[r2SCAN+rVV10 shifted to the HSE06 gap] UHBr₂ (P6₃/mmc): refractive index for 589 nm light polarised normal to the c axis = 2.48, refractive index for 589 nm light polarised parallel to the c-axis = 2.16
[r2SCAN shifted to the HSE06 gap] Pd₂MnZn₂O₈ (C2/m): refractive index for 589 nm light polarised at an angle of 4° to the a-axis = 2.61, refractive index nb at 589 nm = 2.82, index of refraction at 589 nm almost perpendicular to the ab-plane = 2.89
[r2SCAN shifted to the HSE06 gap] Sr₅Si₂N₆ (C2/m): principal index of refraction at λ = 589 nm with vibration direction 24° from c = 2.20, refractive index for 589 nm light polarised at an angle of 35° to the a-axis = 2.26, refractive index nb at 589 nm = 2.28
[r2SCAN shifted to the HSE06 gap] cesium hexafluororhenate(IV) (P3̄m1): refractive index for 589 nm light polarised normal to the c axis = 1.57, refractive index for 589 nm light polarised parallel to the c-axis = 1.55
[r2SCAN+rVV10 shifted to the HSE06 gap] C11H12ClN (P21): refractive index nb at 589 nm = 1.75, n(589 nm) for E ⊥ bc = 1.84, refractive index for 589 nm light polarised parallel to the c-axis = 2.08
[r2SCAN+U shifted to the HSE06 gap] Na2TlFeO4 (P2/m): RI (λ = 589 nm, ⊥ ab plane) = 2.01, refractive index nb at 589 nm = 2.22, refractive index at 589 nm for light polarized along a = 2.25
[r2SCAN+rVV10 shifted to the HSE06 gap] BaSr2PbCl8 (Pmmm): refractive index at 589 nm for light polarized along a = 1.84, refractive index nb at 589 nm = 1.85, refractive index for 589 nm light polarised parallel to the c-axis = 1.84
[r2SCAN shifted to the HSE06 gap] V₂Ta₂GaSe₈ (Imm2): refractive index at 589 nm for light polarized along a = 3.78, refractive index nb at 589 nm = 3.13, refractive index for 589 nm light polarised parallel to the c-axis = 3.33
[r2SCAN+U shifted to the HSE06 gap] Mn₁₂Zn₆MgO₂₄ (P1): real part of the refractive index at 589 nm with the electric field 46° off the b axis = 2.12, refractive index at 589 nm in another direction 46° from the b axis = 2.27, refractive index for 589 nm light polarised at an angle of 27° to the a-axis = 2.40
[r2SCAN shifted to the HSE06 gap] perovskite cadmium titanium oxide (Pnma): refractive index at 589 nm for light polarized along a = 2.48, refractive index nb at 589 nm = 2.46, refractive index for 589 nm light polarised parallel to the c-axis = 2.47
[r2SCAN shifted to the HSE06 gap] AlNa₄SbO₆ (C2): RI (λ = 589 nm, ⊥ ab plane) = 1.70, refractive index nb at 589 nm = 1.75, refractive index at 589 nm for light polarized along a = 1.75
[r2SCAN+rVV10 shifted to the HSE06 gap] HgCaNa₂Sb₂ (Pmc2₁): refractive index at 589 nm for light polarized along a = 3.98, refractive index nb at 589 nm = 4.42, refractive index for 589 nm light polarised parallel to the c-axis = 4.58